Task: estimate the r2SCAN result for SrCaY2O8 [Cm].
Answer: average distance from the Sr site to its 7 nearest neighbors 2.528 Å